| crystal | space group | case | functional | shortest H-Mo interatomic distance [Å] |
|---|---|---|---|---|
| Mo | Im-3m | W-H pair (W on Mo's site and interstitial H), 108-site supercell, 3.62 Å apart, sharing 1 host neighbour, H beside 4 Mo | r2SCAN meta-GGA | 1.83 |